{"formula": "W2Rh", "sg": "Fd-3m", "xc": "LDA", "lowest zone-center optical phonon frequency (negative if imaginary) [cm-1]": 36.35}
{"formula": "H4SnNCl3", "sg": "R3", "case": "external pressure of 3 GPa", "xc": "HSE06+D3", "lowest zone-center optical phonon frequency (negative if imaginary) [cm-1]": 51.40}
{"formula": "Hf4RhCu", "sg": "P4/mmm", "xc": "PET-MAD-S 1.6 (machine-learned potential)", "lowest zone-center optical phonon frequency (negative if imaginary) [cm-1]": 59.32}
{"formula": "carbonyl sulphide", "sg": "R3m", "case": "external pressure of 1.5 GPa", "xc": "LDA", "lowest zone-center optical phonon frequency (negative if imaginary) [cm-1]": 145.9}